Computed values

Ba4Hf3TiO12 (Amm2)
functional: DFT (PBEsol)
unit-cell parameter a: 16.35 angstrom
cell parameter along the b axis: 5.849 angstrom
unit cell dimension c: 5.867 angstrom

MoMn2Ga (Fm-3m), (110) surface, 4.1 Å film
functional: r2SCAN+SOC
remark: doubtful
net spin moment: 1.47 μB/atom

FeNi5 (P4/mmm), (110) surface, 6.9 Å film
functional: DFT (PBEsol)
workfunction: 4.89 eV

AgRh3Ni3Pt2 (Cm)
functional: DFT-LDA
net spin moment: 0.38 μB/atom

trigonal SnNb₂MoS₈ (P3m1), neutral Va_S (site 7 of 8), 36-atom host supercell
functional: rMS-RPBEl
remark: doubtful: the cells may be in different spin or electronic states, so their differences needn't come from the stated change
density of electronic states g(E) within roughly 0.4 eV on either side of the Fermi level: 0.489 states/eV per atom
degree of spin polarisation around E_F: 5.59 %
M_tot per cell: 1.929 μB
maximum local spin moment: 0.517 μB

hexagonal Ta₂Nb₄CN₅ (P6̄m2), O_N (site 1 of 3), substituted fraction x = 1/20
functional: MACE-MPA-0 (machine-learned potential)
substitutional energy: -0.61 eV

tetragonal NbV₄Fe₅(110) surface (P4/mmm), 7.9 Å thick film
functional: DFT (PBEsol)
workfunction: 4.61 eV

CoPt₃, thin (111)-oriented layer, ≈11 Å thick, Co → Ti substitution at the outermost Co sites
functional: DFT-LDA
workfunction: 5.42 eV

monoclinic Sc₆GeTe₃S₂ (C2)
functional: HSE06 hybrid DFT
theoretical band gap: 0.00 eV

RuIr₈, thin (110)-oriented layer, parent-cubic {100} orientation, with a thickness of about 12 Å
functional: r2SCAN meta-GGA
workfunction: 5.57 eV

ErPd2Sn (Fm-3m)
functional: r2SCAN meta-GGA
net spin moment: 0.74 μB/atom

tetragonal Cr₂B(101) surface, 6.5 Å thick film
functional: MVS
theoretical band gap: 0.00 eV
measured: bulk Cr2B (tetragonal, I4/mcm): band gap 0 eV (metallic, no gap)